* Eu₂Au₂Al [P4/mbm]: PBE+U magnetic moment per atom 2.9 Bohr magnetons per atom